SnGeS<sub>4</sub> (space group P-42c) was studied in GGA-PBEsol (remark: doubtful), where its one-third of the trace of the high-frequency dielectric tensor equals 6.372, its average lattice thermal conductivity at 300 K equals 1.799 W/m·K, its lattice thermal conductivity perpendicular to the c axis at 300 K equals 1.577 W/m·K, its phonon thermal conductivity along the c-axis at 300 K equals 2.242 W/m·K, its directionally averaged lattice thermal conductivity at 300 K without isotope scattering equals 1.820 W/m·K and its zero-frequency electronic refractive index (directional average) equals 2.524.

KAgF<sub>6</sub> (space group R-3m) (at 6 gigapascals) was studied in GGA-PBEsol (remark: doubtful), where its one-third of the trace of the high-frequency dielectric tensor equals 3.804 and its zero-frequency electronic refractive index (directional average) equals 1.950.